rocksalt MgO, vacant oxygen site next to a scandium atom occupying a magnesium lattice site (VO–ScMg), most stable geometry for each charge state / DD-r2SCAN (remark: not checked against measurements) / P_min (q = +1, EF at VBM), lowest principal value of the elastic dipole tensor Pij (P > 0 for expansion) 6.9 eV / middle eigenvalue of the elastic dipole tensor, charge state +1, EF at the valence band maximum (positive for lattice expansion) 6.9 eV / maximum eigenvalue of the elastic dipole tensor Pij for q = +1 and EF = E_VBM (positive = expansive) 7.4 eV
beta-Ga2O3, chlorine atom occupying an oxygen lattice site next to a beryllium atom occupying a gallium lattice site (ClO–BeGa), most stable geometry for each charge state / HSE06 (remark: the spin is unsure; not checked against measurements) / P_min (q = +2, EF at VBM), lowest principal value of the elastic dipole tensor Pij (P > 0 for expansion) -5.6 eV / middle eigenvalue of the elastic dipole tensor, charge state +2, EF at the valence band maximum (positive for lattice expansion) 4.8 eV / maximum eigenvalue of the elastic dipole tensor Pij for q = +2 and EF = E_VBM (positive = expansive) 15.5 eV